First-principles data

formula & system & method & bond length Cu-O [Å] & bond length Cu-C [Å] \\
\hline
gaseous (hexafluoroacetylacetonato)(vinyltrimethylsilane)copper (Cu(hfac)(vtms)) & Cu atom (bonded to 2 O and 2 C), molecule in isolation & r²SCAN+rVV10 & 1.92 & 1.96 \\